First-principles data

Q: What does LDA give for perovskite SrTiO3 with 4 Ba for Sr and 4 Zr for Ti in 8 formula units (one quasi-random cell, stress-free, space group P1, pseudocubic axes a ≤ b ≤ c) (remark: not checked against measurements)?
A: The lattice parameter a is 3.990 Å, the unit-cell dimension b is 4.020 Å, the unit-cell dimension c is 4.021 Å, the volume per f.u. is 64.50 Å^3, the mean bridging-anion bond angle between neighbouring octahedra is 166.8 deg and the maximum lattice angle deviation from 90° is 0.1 deg.

Task: estimate the PBEsol result for polar orthorhombic (Pca21) Hf0.5Zr0.5O2 with Sn on 6.25% of the cation sites ((111) film at -2% biaxial strain, one quasi-random Hf15Zr15Sn2O64 cell) (remark: not checked against measurements).
Answer: lattice parameter a 5.200 Å, cell length b 4.996 Å and cell length c 5.025 Å

Task: estimate the LDA result for HfO2 in the polar orthorhombic Pca2_1 structure with S substituted on 1.56% of the anion sites (stress-free, Hf32O63S cell) (remark: not checked against measurements).
Answer: lattice parameter a 5.199 Å, cell length b 4.996 Å and cell length c 5.003 Å

Q: What does PBEsol give for (K, Ta) co-doped Ruddlesden-Popper Sr5Ti4O13 (2 K on Sr sites and 2 Ta on Ti sites per 2 formula units) (lowest arrangement found, stress-free, space group C2, the ideal Ruddlesden-Popper cell's axes a ≤ b) (remark: not checked against measurements)?
A: The lattice parameter a is 3.898 Å, the unit-cell dimension b is 3.898 Å, the unit-cell dimension c is 36.563 Å, the volume per f.u. is 277.74 Å^3 and the mean bridging-anion bond angle between neighbouring octahedra is 170.2 deg.

Task: estimate the PBEsol result for Gd-substituted polar orthorhombic Hf0.75Zr0.25O2 with Gd on 12.5% of cation sites and 3.12% of the O sites vacant to compensate it (stress-free, one quasi-random Hf21Zr7Gd4O62 cell) (remark: not checked against measurements).
Answer: lattice parameter a 5.255 Å, cell length b 5.071 Å and cell length c 5.120 Å

Task: estimate the r2SCAN result for layered hexagonal (held flat) Al0.75Sc0.25N with Hf on 6.25% of the cation sites and compensating vacancies on 2.08% of the cation sites (clamped to the wurtzite phase's (0001) plane at -3% biaxial strain, one quasi-random Al32Sc12Hf3N48 cell) (remark: not checked against measurements).
Answer: lattice parameter a 3.178 Å and cell length c 4.740 Å

Q: What does LDA give for the planar-constrained layered hexagonal phase of Al0.67Sc0.33N with 4.17% of the cations replaced by Hf and 4.17% of the anions by C (stress-free, one quasi-random Al30Sc16Hf2C2N46 cell) (remark: not checked against measurements)?
A: The lattice parameter a is 3.426 Å and the cell length c is 4.276 Å.

Q: What does HSE06 give for Ba/W co-substituted Pca2₁ ZrO2 (Ba on 3.12% of cation sites, W on 3.12% of cation sites) (stress-free, one quasi-random Zr30BaWO64 cell) (remark: not checked against measurements)?
A: The lattice parameter a is 5.340 Å, the cell length b is 5.082 Å and the cell length c is 5.120 Å.